{"compound": "NaS", "space_group": "Cmce, #64", "method": "DFT (r2SCAN)", "calculated minimum direct energy gap [eV]": 2.255}
{"compound": "ordered Ge0.25Si0.75", "space_group": "I-42d, #122", "system": "uniaxial ε_[100] = +3%, ε⊥ = 0", "method": "DFT-PBEsol", "wavenumber of the lowest-lying optical phonon at the Brillouin zone centre (negative if imaginary) [cm-1]": 111.5}